First-principles data

Crystal & Symmetry & Theory & Result \\
\hline
TbScGe & I4/mmm & DFT-r2SCAN & shortest Sc–Ge distance 2.90 Å; shortest Tb–Ge distance 3.04 Å \\
monoclinic C$_{10}$H$_{14}$ & #14 & r²SCAN+rVV10 & conduction-band effective mass 4.40 m_e \\
monoclinic FeTaTe$_2$ & #14 & r²SCAN+rVV10 & Fe-site V$_{zz}$ 5.11 ×10²¹ V/m²; EFG asymmetry parameter η at the Fe site 0.21; Ta-site V$_{zz}$ 22.1 ×10²¹ V/m²; EFG asymmetry parameter η at the Ta site 0.87; absolute value of the nuclear quadrupole coupling constant of tantalum 1693 MHz; highest Ta NQR frequency 333 MHz \\
LaCo2Ge & P63/mmc & DFT-r2SCAN & density of states at the Fermi energy 0.86 per eV per atom \\